Computed values

Formula  Symmetry  System  Method  Remark  Result
Zr5Fe4Rh  P4/mmm  -  HSE03  -  net spin moment 0.51 μB per atom
Ag2Cu3In  Cm  (010)-oriented surface, 7.6 Å slab  r²SCAN  doubtful  D(E) averaged from about 0.2 eV below to about 0.2 eV above E_F 0.338 states/eV per atom
LaNi2SbN  Cmcm  (100)-oriented surface, 5.6 Å slab  r2SCAN+rVV10  -  calculated bandgap energy 0.00 eV
NaAlSe2  I-42d  (110) surface, 4.7 Å film  MVS  -  electron affinity χ 2.05 eV
Na4TiO4  P-1  neutral sodium vacancy defect (VNa) (site 3 of 4), 36-atom supercell, elemental reference states  MACE-MPA-0 (machine-learned potential)  -  E_form 2.54 eV
CsBeF3  P2_12_12_1  (100)-oriented surface, 4.8 Å slab  GGA-PBEsol  -  average distance from each atom to its closest neighbor 1.797 angstrom; height difference between the highest and lowest nuclei in the film 2.489 angstrom; closest atom–atom distance 1.498 angstrom
TaMo3Se7Te  Cm  neutral molybdenum vacancy defect (VMo) (next to 6 Se), 24-atom simulation cell  HSE06  -  D(E) averaged from about 0.4 eV below to about 0.4 eV above E_F 0.201 states/eV per atom
In3P2As  Pmn2_1  (100)-oriented surface, 10.5 Å slab  GGA-PBEsol  -  electron affinity χ 4.15 eV